We ran HSE on NaCuZr₂S₅ (C2/m, no. 12) and found that its calculated min. direct gap is 1.48 eV.

When RbNa2VO4 (Pmn21) is calculated with r²SCAN, the formation energy per atom is -2.35 eV per atom.

We ran HSE on NaPS₂ (Cm, no. 8) and found that its V/N is 22.3 Å³/atom.

We ran r²SCAN on Cu2HgTe2 (P21/c) and found that its V/N is 24.7 Å³/atom.